bilayer of a-HfO$_2$ on top of a-SiO$_2$, Hf atom (bonded to 6 O at 1.97 to 2.73 Å; 2.1 Å from the defect's centre; 4.8 Å into the amorphous HfO2 from the other interface) at an O vacancy (charge +1; spin moment 1 μB; 5.5 Å into the amorphous HfO2 from the interface) in a stack; r2SCAN ΔSCF on HSE06 geometries (remark: atoms' shifts narrowly missed their lab check; one small model of the interface; the mean of any spin-split line; the frozen core made Hf's shifts 21% too large in test molecules); Hf 4f binding energy shift relative to the average inside the defect-free amorphous HfO$_2$: -0.60 eV